Computed values

hexagonal CuPtCo4 in P-6, no. 174; PET-OMat-S (machine-learned potential); incompressibility 188 GPa
tetragonal Lu5CSe4 in I4/m, no. 87; r2SCAN; incompressibility 89 GPa
monoclinic Zn6PdTi in C2/m, no. 12; PET-OMAD-S (machine-learned potential); incompressibility 115 GPa
trigonal Cu5Ru4Co3 in P3m1, no. 156; SevenNet-0 (machine-learned potential); incompressibility 167 GPa
rhombohedral InKCl3 in R-3, no. 148; N12; incompressibility 16 GPa
tetragonal In3AuNd in I4mm, no. 107; PET-OMat-S (machine-learned potential); incompressibility 67 GPa
Ir5Au in P4/mmm; optPBE-vdW; incompressibility 275 GPa
YGaGe in P63/mmc; PET-OMAD-S (machine-learned potential); incompressibility 75 GPa
Cu2SnS2Te in Imm2; PBEsol; incompressibility 68 GPa
tetragonal AlW4Mo5 in P4/mmm, no. 123, fixed Ta5W4Al cell; EAM (force field); incompressibility 160 GPa
rhombohedral Cu5Ag in R32, no. 155; PET-OMat-S (machine-learned potential); incompressibility 130 GPa
rhombohedral AgLi3Cl4 in R3m, no. 160; PET-MAD-S 1.6+D3(BJ) (machine-learned potential); incompressibility 28 GPa
tetragonal FeNa2H4 in I4/mmm, no. 139; PET-OMat-S (machine-learned potential); incompressibility 46 GPa
orthorhombic Re2MoB4 in Immm, no. 71; PET-OMat-S (machine-learned potential); incompressibility 325 GPa
cubic MoTaNb2 in Fm-3m, no. 225; BLYP; incompressibility 185 GPa
Au3VSSe3 in R3m; PET-OMat-S+D3(BJ) (machine-learned potential); incompressibility 33 GPa
hexagonal AgLuO2 in P63/mmc, no. 194; PBEsol; incompressibility 123 GPa
monoclinic Ti4Ge2SnPb in P2/m, no. 10; HSE06; incompressibility 102 GPa
YNiAl4Ga2 in R-3m; PBEsol; incompressibility 85 GPa
monoclinic AlScY2N4 in C2/m, no. 12; PBEsol; incompressibility 189 GPa
Ba2PdAu3Ga4 in P-4m2; r2SCAN; incompressibility 69 GPa
monoclinic Pb4Ca2Se3S3 in P2/m, no. 10; r2SCAN; incompressibility 55 GPa
TaIr2Al5 in I4/mmm; PBEsol; incompressibility 171 GPa
Hf5Zn2Al in I4/mmm; r2SCAN; incompressibility 113 GPa
Ag5Au3 in Amm2; EAM (force field); incompressibility 115 GPa
trigonal TiInNaF6 in P312, no. 149; PBEsol; incompressibility 25 GPa
orthorhombic Ni3Pd3Pt2 in Pmmm, no. 47; PBEsol; incompressibility 228 GPa
monoclinic PtIr3Ba2 in Cm, no. 8; PET-OMat-S (machine-learned potential); incompressibility 107 GPa
tetragonal AgMgP in P4/nmm, no. 129; HSE06; incompressibility 83 GPa
orthorhombic LuGaO3 in Cmcm, no. 63; SevenNet-0 (machine-learned potential); incompressibility 183 GPa
YIr2P2 in P4/nmm; SevenNet-l3i5 (machine-learned potential); incompressibility 183 GPa
monoclinic Al2HgCu2S5 in Cc, no. 9; MACE-MPA-0 (machine-learned potential); incompressibility 54 GPa